Calculated properties

| crystal | space group | system | method | remark | result |
|---|---|---|---|---|---|
| trigonal Ga3InN3As | P3m1 | - | DFT-PBEsol | - | mean atomic volume 14.8 Å³/atom |
| cubic Li6AsO5I | F-43m | - | vdW-DF2 | - | m_e* 0.55 m_0 |
| tetragonal Hg3SeTe2 | I-4m2 | - | BEEF-vdW | - | lowest Γ-point phonon frequency excluding acoustic modes (imaginary reported as negative) 11.14 cm-1 |
| tetragonal CsNbO3 (cesium niobate) | P4mm | - | DFT-HSE06 | - | theoretical E_g^dir 3.929 eV |
| Al2Te5 | Cc | on the lattice of In2Te5 | r²SCAN+D3(BJ) | - | average nearest-neighbor distance 2.658 angstrom; average nearest-neighbor distance at the 4-coordinate Al site 2.673 angstrom |
| tetragonal Ga2Ti4VTa | I4/mmm | - | SevenNet-l3i5 (machine-learned potential) | doubtful: it relaxed to a cell whose proportions differ from the given one's by over 8% | lowest Γ-point phonon frequency excluding acoustic modes (imaginary reported as negative) -39.16 cm-1 |
| tetragonal Al3CuFe2 | P4/mmm | uniaxially strained by -0.75% along [110] | DFT-PBEsol | - | lowest Γ-point phonon frequency excluding acoustic modes (imaginary reported as negative) 149.1 cm-1 |
| cubic NiBa2SbO6 | Fm-3m | - | BLYP | - | mean atomic volume 14.1 Å³/atom |
| rhombohedral Mg2HgS2Se | R3m | - | DFT-r2SCAN | - | formation energy per atom -1.15 eV per atom |
| Cu2HgGeS3Te | Cm | - | rVV10 | doubtful: it includes the strain energy of another functional's geometry | formation energy per atom -0.26 eV per atom |
| tetragonal AlLuY2O | P4/mmm | - | DFT-HSE06 | - | mean atomic volume 20.6 Å³/atom |
| TaRh2 | P-1 | - | DFT-r2SCAN | - | average DOS within approximately ±0.4 eV of the Fermi level 0.574 states/eV per atom |